1. a-InGaZnO (In:Ga:Zn = 2:2:1), O atom (bonded to 2 In and 1 Ga; 3.91 Å from the defect) at interstitial H (charge +1; as a hydroxyl; nearest metals In at 2.7 Å, Zn at 2.9 Å, In at 3.0 Å, Zn at 3.0 Å and In at 3.0 Å): HSE06 on r²SCAN geometries (remark: such values missed their lab check; a learned potential made the glass; includes a lasting rearrangement of the glass) quadrupole coupling C_Q of ¹⁷O 5.93 MHz
2. bare In0.5Ga0.5As(110) surface, S atom (in F3S, which has no bond to the surface; bonded to 3 F) of reacted SF6 (split into F3S (with no bond to the surface), F (on In), F (on As) and F (on Ga)), coverage 0.69 per nm²: r²SCAN ΔSCF on r²SCAN+rVV10 geometries (remark: not checked against measurements; the alloy is an ordered stand-in; other products may be lower) initial-state part of the S 2p3/2 shift (relative to S bonded to 6 F in gaseous SF6) -2.67 eV
3. melt-quenched amorphous InGaZnO4 (quench rate 3 K/ps), In atom (neighbours O at 2.08, 2.12, 2.13, 2.15, 2.22 and 2.25 Å; nearest metal Ga at 2.93 Å; 6.33 Å from the defect) at an O vacancy holding one H (charge 0; as H on metal; the missing O was bonded to 1 In and 2 Ga; nearest metals Ga at 1.8 Å, Ga at 2.2 Å, In at 2.4 Å, In at 3.2 Å and In at 3.7 Å): LAK on r²SCAN geometries (remark: not checked against measurements; a learned potential made the glass; it may ionize in a larger cell; the isotropic part lacks core polarization; this form is never the stable one in HSE06) isotropic ¹¹⁵In hyperfine coupling 119 MHz, principal ¹¹⁵In hyperfine value (smallest in size) 117 MHz, principal ¹¹⁵In hyperfine value (middle in size) 118 MHz, principal ¹¹⁵In hyperfine value (largest in size) 122 MHz
4. gas-phase dissociation NiH(dmamp)⁻ → Ni(dmamp)⁻ + H, dmamp: 1-dimethylamino-2-methyl-2-propoxo: ωB97M-V//ωB97X-D3(BJ) (remark: not checked against measurements; a ground state's spin is unsure) dissociation energy at 0 K 3.45 eV
5. shorted FeCAP made of (001)-oriented Pca21 Hf0.5Zr0.5O2 and W(110) electrodes, 8 cation planes thick, ordered alloy, bcc W strained to fit the film, single domain, polarization counted from cubic fluorite, with Sn in place of all the outermost cations at its top interface, polarized away from the top interface: PBEsol on r²SCAN+rVV10 geometries (remark: not checked against measurements; an interface reacted) out-of-plane electric field in the film (negative if it opposes the polarization) -1.5 MV/cm
6. clean CoSi2(111) with the surface stacking sequence Si/Co/Si, Ga atom (in Cl2Ga; bonded to 2 Cl, and to Co and Si of the surface) of reacted GaCl3 (split into Cl2Ga (on Co and Si) and Cl (on Co and Si)), coverage 0.91 per nm²: RPBE ΔSCF on r²SCAN+rVV10 geometries (remark: its lab check passed, but had no case like this; its calibration, in a metal, may not carry over; other products may be lower) core-level Ga 2p3/2 binding energy (from the Fermi level, calibrated to one measured line) 1117.22 eV
7. ZnSe (F-43m) with Al replacing 1.56% of the Zn atoms (3.4×10²⁰ cm⁻³), periodic array of neutral dopants, at the undoped r2SCAN lattice, no spin-orbit coupling: r2SCAN meta-GGA (remark: the same calculation in HSE06 missed its lab check) calculated change in the band gap (undoped host with as many electrons in jellium) -0.008 eV, rise of the absorption edge (undoped host with as many electrons in jellium) 0.947 eV, optical effective mass (undoped host with as many electrons in jellium) 0.300 m_e, unscreened plasma energy (undoped host with as many electrons in jellium) 1.26 eV
8. m-HfO2, Al substitutional on Hf neighboring a Nb substitutional on Hf, in its lowest form at each charge: HSE06 hybrid DFT (remark: its two charges lie on unlike sites or axes; not checked against measurements) transition level above valence band (0/-1) 4.10 eV, pressure coefficient of the transition level's height above the valence band (0/-1) 15 meV/GPa, pressure coefficient of the transition level's depth below the conduction band (0/-1) -14 meV/GPa
9. In2O3:S (Ia-3, 4.17% of O sites, [S] = 1.9×10²¹ cm⁻³), periodic array of neutral dopants, at the undoped r2SCAN lattice: r2SCAN meta-GGA (remark: not checked against measurements) mean linear lattice strain if the cell were freed 0.907 %, linear lattice strain per dopant density 4.75 Å³, calculated change in the band gap from the dopants' lattice strain alone -0.154 eV
10. ZnO, N substitutional on O neighboring a S substitutional on O, charge +2, spin 1/2, about C1 symmetry, nucleus: N with 1 S at 1.67 Å and 3 Zn at 2.05 to 2.09 Å, part of the defect and with the most spin: DD-PBE0 on HSE06 geometries isotropic ¹⁴N hyperfine coupling a 15.8 MHz, axial ¹⁴N hyperfine coupling b (A∥ = a + 2b) 22.0 MHz, quadrupole coupling eQVzz/h of ¹⁴N -4.90 MHz, net spin on the atom (in its Voronoi cell) 0.416 electrons
11. clean W(110), ordered monolayer of the sulfonic acid C18H38O3S (R-SO3H → RSO3* + ½ H2, R = octadecyl), 4.72 molecules per nm², 1 per cell: optB88-vdW on rev-vdW-DF2 geometries (remark: not checked against measurements; noisy by about 0.05 eV) work function of the uncoated surface 5.07 eV
12. InAl3P4 (P-43m, cubic), Mg substitutional on Al, an ordered alloy: HSE06 hybrid DFT (remark: a further charge may be stable; not checked against measurements) highest stable charge 0.00 e, lowest stable charge -1 e
13. aqueous HF/H3PO4 etching of the Si-O bond of Si(OH)2F-OH, 3 further explicit waters, etchant at 1 mol/L, its parts already together, associative path: LC-ωPBE-D3(BJ)/SMD//B3LYP-D4 (remark: this method missed its lab check) Gibbs energy of the product complex relative to the separated reactants (25 °C) 1.7 kJ/mol
14. gas-phase ligand exchange Mo((CH3)3CN)2Cl2 + BH3 → MoH((CH3)3CN)2Cl + BH2Cl: ωB97X-D3(BJ) reaction entropy at 298 K and 1 bar 22.9 J/(mol K), zero-point contribution to the reaction enthalpy 2.2 kJ/mol
15. zinc-blende SiGe, Ni substitutional on Si, an ordered alloy, charge -1, spin 1/2, about Cs symmetry, nucleus: Si with 4 Ge at 2.40 to 2.42 Å, 3.74 Å from the atom with the most spin, mean of 2 alike: HSE06 hybrid DFT (remark: not the lowest state that a search found; not HSE06's ground state) net spin on the atom (in its Voronoi cell) 0.013 electrons, net s spin on the atom (in its PAW sphere) 0.002 electrons, net p spin on the atom (in its PAW sphere) 0.004 electrons
16. OH-terminated α-cristobalite SiO2(101) with 4.9 single Si-OH groups per nm², band of the Hf-O stretch of O bonded to Hf and Mg (one mode per cell) at the reacting site after the step Mg-O-H* + Hf(NMe2)4 → Mg-O-Hf(NMe2)3* + HNMe2 (earlier: MgCp2 binds at O-H and loses Cp as CpH, then H2O replaces the grafted group's Cp with OH, releasing CpH), 1.6 nm² cell: GGA-PBEsol (remark: such values missed their lab check in r2SCAN+rVV10; the product may have lower forms) harmonic wavenumber 730 cm-1
17. amorphous In2O3 (a-In2O3), O atom (neighbours In at 2.03 Å (which has 5 O), In at 2.06 Å (6 O), In at 2.12 Å (6 O)), defect-free, quenched sample 6, 1 eV broadening, energy scale calibrated to ZnO's measured peak: r²SCAN with a full core hole (remark: such values missed their lab check; a learned potential made the glass) onset of the O K-edge absorption (where the cross-section reaches 0.25 Mb) 531.08 eV, centroid of the O K-edge absorption (over 528 to 548 eV) 538.41 eV, peak energy of the O K-edge absorption (1st of 5 peaks) 533.1 eV, peak energy of the O K-edge absorption (2nd of 5 peaks) 535.1 eV, peak energy of the O K-edge absorption (3rd of 5 peaks) 537.1 eV, peak energy of the O K-edge absorption (4th of 5 peaks) 539.2 eV
18. interstitial H near the interface of SiO2 on relaxed Si0.5Ge0.5(001), 0.3 Å into the Si0.5Ge0.5 from interface 1, bonded to 2 Si at charge +1, bonded to 1 Si at charge -1: TASK (remark: one site in one model; shallow levels aren't counted) stable charge with the Fermi level at the VBM of Si0.5Ge0.5 1 e, stable charge with the Fermi level at the CBM of Si0.5Ge0.5 -1 e
19. Si, substitutional Pt atom neighboring Li at an interstitial site, net spin 1 μB at charge 0 and 2 μB at charge -1: HSE06 hybrid DFT (remark: the spin is unsure; such barriers missed their lab check, and real ones can be far lower) classical capture barrier from the configuration-coordinate curves (electron capture at charge 0) 0.04 eV, Marcus capture barrier (electron capture at charge 0) 0.04 eV, Marcus capture barrier (hole capture at charge -1) 1.49 eV
20. GaN, Li substitutional on Ga neighboring Li at an interstitial site, charge +1, spin 1, about Cs symmetry, nucleus: Ga with 4 N at 1.93 to 1.94 Å, 1.94 Å from the atom with the most spin: PBEsol on HSE06 geometries (remark: the isotropic part lacks core polarization) isotropic ⁶⁹Ga hyperfine coupling a -33.2 MHz, axial ⁶⁹Ga hyperfine coupling b (A∥ = a + 2b) 0.83 MHz
21. β-PbF2(111), reaction Pb* + 2 F* + 2 HCOOH(g) → Pb vacancy + Pb(HCOO)2(g) + 2 HF(g) at a top Pb atom (originally bonded to 7 F), 1.35 nm² cell: RPBE//r²SCAN+rVV10 (remark: r2SCAN+rVV10 missed its lab check on which materials etch; may include a rearrangement of the surface; the vacancy's form may be peculiar to r2SCAN+rVV10) overall reaction energy per atom removed 2.82 eV
22. amorphous In-Ga-Zn oxide (In:Ga:Zn = 1:3:6), metal with a share of the trapped electrons at an O vacancy holding one H (charge -1; with two electrons trapped on metals): LAK ΔSCF on r²SCAN geometries (remark: not checked against measurements; a learned potential made the glass; without the cell's charged background, about 0.2 eV higher per unit of positive charge; most sites may ionize in a larger cell; some sites aren't minima in HSE06; some sites include a lasting rearrangement of the glass; most sites are probably less stable than at charge +1) core-level In 3d binding-energy shift (relative to its element's mean in the defect-free film, mean over 8 sites where that is In) -0.66 eV, core-level In 3d binding-energy shift (relative to its element's mean in the defect-free film, lowest of 8 sites where that is In) -1.02 eV, core-level In 3d binding-energy shift (relative to its element's mean in the defect-free film, highest of 8 sites where that is In) -0.13 eV
23. HfZrO4 (Pc, monoclinic), C substitutional on O, on the O site with 2 Hf + 2 Zr neighbours at a mean 2.19 Å, and after taking an electron on the O site with 2 Hf + 2 Zr neighbours at a mean 2.19 Å, net spin 0 μB at charge +4 and 1 μB at charge +3, in a metastable form at charge +3: HISS + one-dimensional multiphonon theory with HSE06 coupling (remark: it has rearranged away from the named sites; the carrier changes its orbital on the way; from an extrapolated curve; near or past the s-wave limit, so it only shows fast capture; such values missed their lab check badly, and real capture can be far faster) direct multiphonon capture cross-section at 300 K (electron capture at charge +4) 9.4e-13 cm²
24. N on Si's site near the interface of pseudomorphic Si0.75Ge0.25 on Si(001), 3.7 Å into the Si from interface 1, at a site bonded to 4 Si: HSE06 hybrid DFT (remark: one site in one model; this method missed its lab check) transition level above valence band of Si0.75Ge0.25 (+1/0) 0.17 eV, transition level below conduction band of Si0.75Ge0.25 (+1/0) 0.74 eV, transition level above valence band of Si (+1/0) 0.43 eV, transition level below conduction band of Si (+1/0) 0.69 eV, transition level above valence band of Si0.75Ge0.25 (0/-1) 0.62 eV, transition level below conduction band of Si0.75Ge0.25 (0/-1) 0.29 eV
25. gas-phase dissociative electron attachment e⁻ + LaEt2(NH2) → LaEt2⁻ (rearranged) + NH2: CCSD(T)//ωB97X-D3(BJ) (remark: not checked against measurements) thermochemical threshold energy at 0 K 3.27 eV
26. RhSi (Pnma), S trapped at a vacancy of Rh, S next to 4 Si and 1 Rh: RPBE on rescaled r²SCAN geometries (remark: not checked against measurements) binding energy of interstitial S to the vacancy (positive if they attract, without zero-point energy) 3.28 eV, binding energy of interstitial S to the vacancy (positive if they attract, with zero-point energy from r2SCAN) 3.31 eV
27. transition state of the gas-phase protolysis YCp3 + HCOOH → Y(HCOO)Cp2 + CpH, singlet path: ωB97X-D3(BJ) H-C distance (forming bond) 1.40 Å, H-C Mayer bond order (forming bond) 0.44
28. m-ZrO2, Ba substitutional on Zr, net spin 1 μB at charge +1 and 0 μB at charge 0: HISS (remark: the same atoms are lower as another defect; the host also self-traps holes; such barriers missed their lab check, and real ones can be far lower) classical capture barrier from the configuration-coordinate curves (hole capture at charge 0) 0.01 eV, Marcus capture barrier (hole capture at charge 0) 0.01 eV
29. bare Ta(110), O atom (bonded to C, and to 3 Ta of the surface; one of 4 alike) of intact adsorbed Mo(CO)6, coverage 0.81 per nm²: RPBE ΔSCF on r²SCAN+rVV10 geometries (remark: not checked against measurements) core-level O 1s binding-energy shift (relative to O bonded to C in gaseous hexacarbonylmolybdenum, after adding the adsorbate-free surface's work function) -2.70 eV
30. bare AlN(10-10) surface, band of the rock of CH3 bonded to N (the higher in wavenumber of 2 such; 4 modes per cell) at the reacting site after the step Hf(NMe2)4 → Hf(NMe2)3* + NMe2*, 0.9 nm² cell: GGA-PBEsol (remark: not checked against measurements; the product may have lower forms) infrared intensity (per cell, field normal to the surface) 37 km/mol
31. amorphous Ga-Zn mixed oxide with a molar Ga-to-Zn ratio of 1:1, O atom (of a hydroxyl; neighbours Ga at 1.86 Å (which has 4 O), Zn at 1.97 Å (4 O); H at 0.986 Å; 0.99 Å from the defect) at interstitial H (charge +1; as a hydroxyl; nearest metals Ga at 2.4 Å, Zn at 2.4 Å, Ga at 2.7 Å, Ga at 2.7 Å and Zn at 2.9 Å), 1 eV broadening, energy scale calibrated to ZnO's measured peak: r²SCAN with a full core hole (remark: not checked against measurements; a learned potential made the glass; includes a lasting rearrangement of the glass) peak cross-section of the O K-edge absorption (the only peak) 1.45 Mb
32. gas-phase insertion MoCp2Cl2 + SiCl2 → Mo(SiCl3)Cp2Cl: ωB97X-D3(BJ) Hirshfeld charge on the Mo in the product 0.39 e, Hirshfeld charge on the Si in the product 0.18 e